First-principles data

When an S vacancy near the interface of a-HfO₂ on ML WS₂ (1.5 Å from interface 2 on the monolayer WS₂ side, 3-fold W-coordinated site) is calculated with HISS (remark: one site in one model; the same calculation in HSE06 missed its lab check), the transition level above valence band of monolayer WS2 (0/-1) is 1.49 eV.